Simulation summary

Compound, Case, Method, Remark, Result
nickel on Si sites in the tetragonal MoSi2(110) / Ti-terminated TiN(111) coincidence interface, "A = 0.71 nm² per solute, coincidence lattice of 4:9 surface meshes, azimuthal rotation 0.1°, TiN strained by 0.9% and 0.6%", DFT-r2SCAN, "not checked against measurements; an idealized interface, with no sites tried inside the TiN; the conductor would break within itself first", energy change on moving a substitutional solute atom from bulk MoSi2 to the TiN fracture surface -0.14 eV
substitutional Si on Mo sites at the (114)[1-10] symmetric tilt grain boundary of C11b-MoSi2, antisite coverage of 1 atom per 0.81 nm², DFT-r2SCAN, not checked against measurements; the host has moments that may be an artifact; the fracture surfaces are metastable, "surface segregation energy of an antisite defect in bulk MoSi2, most stable site on either fracture surface, negative if bound -5.91 eV"